First-principles data

Q: What does r2SCAN+rVV10 give for a surface Hf atom (bonded to 7 O; 1.4 Å below the adsorbate-free surface's top heavy atom) beside reacted XeF2 (split into Xe (with no bond to the surface) and 2 × F (on Hf)) on hydroxylated monoclinic HfO2(001), with 7.6 bridging OH per nm² (coverage 0.95 per nm²) (remark: other products may be lower)?
A: The Hf-O bond length (min) is 1.95 Å and the largest bond length d(Hf–O) is 2.48 Å.